Calculated properties

amorphous SiO2 with 4.1 OH per nm², reaction O-H* + MoO2Cl2 → O-MoO2Cl* + HCl at a full inhibitor layer of 1,3-diisopropylimidazol-2-ylidene (bound by IiPr + H* → C9H17N2*; 0.7 per nm²), 1.45 nm² cell, gas at 10 Pa by transition-state theory on r²SCAN+rVV10 (remark: not checked against measurements; from a constrained structure, not a true saddle; one patch of a glass that a learned potential made; the slab has a lower form; with estimated vibrations) => log10 of the net rate per site in s⁻¹, ignoring competing reactions (250 °C) 3.9, log10 of the net rate per site in s⁻¹, ignoring competing reactions (400 °C) 3.9, log10 of the net rate per site in s⁻¹, ignoring competing reactions (550 °C) 3.4